Simulation summary

Q: What does r2SCAN+rVV10 give for CdI2-type zirconium(IV) telluride?
A: The density is 6.20 g/cm³, the energy above competing phases is -72 meV/atom, the cohesive energy is 4.72 eV/atom and the states at Fermi level is 0.20 per eV per atom.
Measurements on ZrTe2 (P-3m1) find a density of 6.38 g/cm³ and a cohesive energy of 4.58 eV per atom (heats of formation).